Computed values

crystal	case	theory	remark	result
amorphous Al2O3 between Mo(110) electrodes with 6.2 more O per nm²	Si on Mo's site (0.3 Å into the electrode from the electrode's outer plane; nearest its centre are Si at 0.0 Å, Mo at 2.5 Å and Mo at 2.6 Å) in a stack	PBEsol on r2SCAN geometries	atoms' shifts narrowly missed their lab check; one small model of the interface; the stack has a lower, rebuilt form	defect-induced Mo 3d BE shift in the initial-state approximation (one atom, 2.5 Å from the defect center) -0.21 eV; defect-induced chemical shift of the molybdenum 3d binding energy (initial state, one atom, 3rd highest value among 3 environments at 2.6 Å from the defect centre) -0.26 eV; defect-induced ΔE_B(Mo 3d) (initial state, one atom 2.6 Å from the defect center, 2nd highest of 3 distinct values there) -0.18 eV; defect-induced Mo 3d BE shift without final-state effects (one atom 2.6 Å from the defect center, maximum signed value of the 3 site types there) -0.01 eV; initial-state Mo 3d core-electron binding energy shift (ΔCEBE) induced by the defect on one atom lying 2.7 Å from its centre, the lower in value of 2 classes at that radius 0.02 eV; initial-state contribution to the defect-induced Mo 3d binding-energy shift ΔE_B of an individual atom 2.7 Å from the defect center (algebraically higher of 2 distinct shifts at that distance) 0.26 eV
amorphous SiO2 on monolayer MoS2	S vacancy with added 2 F (charge +2; 1.2 Å into the monolayer MoS2 from the interface; nearest its centre are F at 1.3 Å, Mo at 2.2 Å and S at 2.2 Å) in a stack	PBEsol on HSE06+D3(BJ) geometries	atoms' shifts narrowly missed their lab check; one small model of the interface	defect-induced Mo 3d BE shift in the initial-state approximation (one atom, 2.2 Å from the defect center) 1.39 eV; defect-induced S 2p BE shift in the initial-state approximation (one atom, 2.2 Å from the defect center) 3.61 eV; defect-induced S 2p BE shift in the initial-state approximation (one atom, 2.7 Å from the defect center) 1.07 eV; defect-induced S 2p BE shift in the initial-state approximation (one atom, 2.9 Å from the defect center) 1.06 eV; defect-induced Mo 3d BE shift in the initial-state approximation (one atom, 2.9 Å from the defect center) 1.26 eV; initial-state Mo 3d core-electron binding energy shift (ΔCEBE) induced by the defect on one atom lying 3.4 Å from its centre, the lower in value of 2 classes at that radius 1.00 eV